Calculated properties

According to r2SCAN, the (131) surface of CaCuSn3 in Cmmm (remark: on (131), N next to Ca, H to Ca and Sn) has a barrier to splitting adsorbed NH3 in r2SCAN of 1.82 eV, a barrier to splitting gaseous NH3 in r2SCAN of 0.90 eV, an energy of NH3's fragments side by side in r2SCAN of 0.19 eV and a transition-state energy for splitting NH3 in r2SCAN of 0.903 eV. According to r2SCAN, Sr3PbO4 in Pm-3m has a magnetic moment of 0.00 μB/atom.